{"compound": "1T-TiSe2", "space_group": "P-3m1", "system": "sheet, 2 layers", "method": "DFT-PBEsol", "density of states within about 0.2 eV of the Fermi level [states/eV per atom]": 0.290}
{"compound": "Hf2Au", "system": "(110) slab, around 9 angstroms thick, outermost gold swapped out for copper", "method": "DFT-PBEsol", "work function [eV]": 3.8}
{"compound": "Sc2O3 (scandium sesquioxide)", "space_group": "#167", "system": "point defect As_O, 1-in-24 replacement", "method": "RPBE", "remark": "doubtful: it includes the strain energy of another functional's geometry", "substitution energy [eV]": 8.2}
{"compound": "MgCdSn2O6", "space_group": "#146", "system": "point defect Sb_Cd, 1-in-4 replacement", "method": "DFT-PBE", "remark": "doubtful: it includes the strain energy of another functional's geometry", "substitution energy [eV]": 1.7}
{"compound": "BiSb5Se2Te7", "space_group": "#8", "method": "rev-vdW-DF2", "volume [Å³ per atom]": 32}
{"compound": "Fe2CoNi", "space_group": "P4/mmm", "method": "PW91", "density of states within about 0.2 eV of the Fermi level [states/eV per atom]": 1.179, "mean Fermi velocity [10⁵ m/s]": 2.412, "spin polarisation near the Fermi level [%]": -76.21, "largest spin moment on one atom [μB]": 2.704}
{"compound": "InGaSeTe", "space_group": "#160", "method": "PET-OMAD-S+D3(BJ) (machine-learned potential)", "remark": "without LO-TO splitting", "top optical phonon [cm⁻¹]": 249}
{"compound": "B20 RuGe", "space_group": "P213", "system": "(001) surface, 7.2 Å film", "method": "SevenNet-0 (machine-learned potential)", "surface energy [J/m²]": 1.2}
{"compound": "In2O3 (diindium trioxide)", "space_group": "#60", "system": "(010) face, 11.2 Å thick film", "method": "vdW-DF-cx", "ionization potential [eV]": 6.5, "measured": "In2O3 (Ia-3): ionisation energy = 8.15 eV"}
{"compound": "CdZnGa4O8", "space_group": "#12", "method": "MACE-MPA-0 (machine-learned potential)", "volume [Å³ per atom]": 11}
{"compound": "monoclinic GaAlO3", "space_group": "C2/m", "system": "(110) surface, 11.6 Å film", "method": "DFT (LDA)", "electron affinity [eV]": 4.3}
{"compound": "NbSSe", "space_group": "#160", "method": "vdW-DF-cx", "density of states within about 0.2 eV of the Fermi level [states/eV per atom]": 0.910, "mean Fermi velocity [10⁵ m/s]": 2.261}
{"compound": "Fe3Ni2", "space_group": "Fmmm", "system": "(010) surface, 5.7 Å film", "method": "DFT-PBE", "density of states within about 0.2 eV of the Fermi level [states/eV per atom]": 1.154, "spin polarisation near the Fermi level [%]": -70.85, "largest spin moment on one atom [μB]": 2.866}
{"compound": "Ti3Sn", "space_group": "#221", "system": "(111) face, 4.8 Å thick film", "method": "DFT-PBE", "mean distance to the nearest neighbour [Å]": 2.759, "distance between the film's outermost nuclei [Å]": 3.029, "shortest distance between two atoms [Å]": 2.682}
{"compound": "GeCSi10", "space_group": "#1", "method": "PBE0", "computed widest gap near the Fermi level [eV]": 1.450, "computed gap between filled and empty levels [eV]": 1.450}
{"compound": "CaF2", "space_group": "Fm-3m", "system": "neutral Cu interstitial, 24-atom cell", "method": "optB86b-vdW", "net spin moment of the cell [μB]": 1, "largest spin moment on one atom [μB]": 0.343}
{"compound": "Hg2ZnTe3", "space_group": "Imm2", "system": "Bi substituting for Te (next to 2 Hg and 2 Zn), 6.67% Bi", "method": "DFT-PBE", "computed gap between filled and empty levels [eV]": 0.000}
{"compound": "TaN (tantalum(III) nitride)", "space_group": "#189", "system": "(10-10) face, 12.0 Å thick film", "method": "DFT-PBEsol", "density of states within about 0.2 eV of the Fermi level [states/eV per atom]": 0.356}
{"compound": "CdP2SnS6", "space_group": "R-3", "system": "sheet, 3 layers", "method": "DFT-r2SCAN", "ionization potential [eV]": 5.7}
{"compound": "Sn3Ge3SeS2Te3", "space_group": "#8", "method": "DFT-r2SCAN", "volume [Å³ per atom]": 28}
{"compound": "Zn4S3Se", "space_group": "#156", "method": "DFT-PBEsol", "volume [Å³ per atom]": 20}
{"compound": "Nb2Cr2CN", "space_group": "#99", "system": "(110) face, 8.6 Å thick film", "method": "DFT-r2SCAN", "work function [eV]": 4.1}
{"compound": "Zr4Co4Bi3Sb", "space_group": "#215", "method": "DFT-PBE", "energy of formation [eV per atom]": -0.5}
{"compound": "HfZrS4", "space_group": "#10", "system": "free-standing 2D crystal, 3 ML", "method": "DFT-PBEsol", "ionization potential [eV]": 6.3}
{"compound": "beta-carborundum", "method": "GFN1-xTB (tight binding)", "highest zone-centre vibration of the computed cell [cm⁻¹]": 712.8}
{"compound": "Si4Ge3Sn", "space_group": "R3m", "system": "neutral Si-on-Ge antisite (site 2 of 3), 32-atom cell", "method": "DFT-PBE", "mean outward shift of the defect site's first shell of neighbours [Å]": -0.036, "largest shift of a host atom [Å]": 0.046}
{"compound": "CsAlBr4 (cesium aluminum bromide)", "space_group": "#62", "system": "(001) face, 15.4 Å thick film", "method": "DFT-PBE", "ionization potential [eV]": 7.0}
{"compound": "CoNiSi2", "system": "(010) slab, approximately 12 Å thick, indexed in the ordered unit cell, with Pt on the outermost Co sites", "method": "DFT-PBE", "density of states within about 0.2 eV of the Fermi level [states/eV per atom]": 0.439}
{"compound": "Ti2GeSi3", "space_group": "#5", "system": "(100) face, 6.3 Å thick film", "method": "DFT-PBEsol", "mean distance to the nearest neighbour [Å]": 2.537, "distance between the film's outermost nuclei [Å]": 4.426, "shortest distance between two atoms [Å]": 2.502}
{"compound": "SiO2 (silicon(IV) oxide)", "system": "(100) slab, film thickness ~10 Å", "method": "DFT-PBEsol", "computed band gap [eV]": 4.6}
{"compound": "nickeline (NiAs)", "space_group": "P63/mmc", "method": "DFT-PBEsol", "density of states within about 0.2 eV of the Fermi level [states/eV per atom]": 0.555, "mean Fermi velocity [10⁵ m/s]": 5.843}
{"compound": "Cu2InScO4", "space_group": "#164", "system": "(11-20) face, 4.9 Å thick film", "method": "DFT-PBEsol", "electron affinity [eV]": 3.9}